Computed values

With r2SCAN+rVV10, harmonic, we obtain for YAgCs2Br6 (space group Fm-3m, No. 225) a frequency of the lowest-lying optic mode at the Brillouin-zone centre (r²SCAN, imaginary taken as negative) of -12 cm^-1, a highest Γ-point phonon frequency without LO-TO splitting (r2SCAN) of 202 cm^-1, a lowest wavenumber of the cell-doubling phonons calculated with r2SCAN (negative if imaginary) of -8 cm^-1, a most negative vibrational frequency with the r2SCAN meta-GGA (0 if all frequencies are real) of -12 cm^-1, a highest frequency in the r²SCAN phonon dispersion of 233 cm^-1 and an octahedral rotation mode frequency (r2SCAN, negative means imaginary) of -12 cm^-1.

Calculations on LuLiCs2I6 (space group Fm-3m, No. 225) with r2SCAN, harmonic yield a frequency of the lowest-lying optic mode at the Brillouin-zone centre (r²SCAN, imaginary taken as negative) of -11 cm^-1, a highest Γ-point phonon frequency without LO-TO splitting (r2SCAN) of 167 cm^-1, a lowest wavenumber of the cell-doubling phonons calculated with r2SCAN (negative if imaginary) of -9 cm^-1, a most negative vibrational frequency with the r2SCAN meta-GGA (0 if all frequencies are real) of -11 cm^-1, a highest frequency in the r²SCAN phonon dispersion of 196 cm^-1 and an octahedral rotation mode frequency (r2SCAN, negative means imaginary) of -11 cm^-1.